Compound	Space group	System	Functional	Remark	Formation energy per atom [eV/atom]
TiV7O16	P1, no. 1	-	WC	doubtful: it includes the strain energy of another functional's geometry	-2.6
In3Ga2AsSb4	Imm2, no. 44	-	r2SCAN meta-GGA	-	-0.2
Y4Sb3Te	Cmmm, no. 65	-	DFT (PBEsol)	-	-1.3
Ti5Zn2Al	I4/mmm, no. 139	-	DFT (PBEsol)	-	-0.3
ZrSn2S6	P-31m, no. 162	2D sheet, 1-layer-thick film	DFT-LDA	doubtful: it includes the strain energy of another functional's geometry	-0.8
Ca2MnI6	R-3, no. 148	-	optB88-vdW	doubtful: it includes the strain energy of another functional's geometry	-1.7
Sc2ZrO	P63/mmc, no. 194	-	r2SCAN meta-GGA	-	-1.6
Cs2ZrCl4Br2	C2/m, no. 12	-	HSE06 hybrid DFT	-	-2.1
Ga2Al2P3Sb	P3m1	-	SOGGA	-	-0.3
HgTl2SnI4	C2/m, no. 12	-	PET-OMat-S (machine-learned potential)	-	-0.6
YScGa6Al4N12	C2, no. 5	-	rSCAN	doubtful: it includes the strain energy of another functional's geometry	-1.1
AuCu4Mg2Zn2	Imm2, no. 44	-	HSE06 hybrid DFT	-	-0.1